Simulation summary

With r2SCAN meta-GGA, we obtain for K₂B₃N₄H in P2₁/c a V/N of 13.3 Å3/atom.
Calculations on the (111) LiPN₂ surface in I4̄2d with r²SCAN+rVV10 (remark: may be polar) yield a surface energy of 2.64 J m⁻².
Calculations on the (001) BiCuF₈ surface in P1̄ with r²SCAN+rVV10 yield a semi-local DFT ionization potential (IP) of 11.08 eV and a CBM depth below vacuum (semi-local functional) of 9.23 eV.
With r2SCAN meta-GGA, we obtain for K₄TlVMo₂O₁₂ in P1̄ a shear modulus of elasticity of 13 GPa and a Young's modulus E of 33 GPa.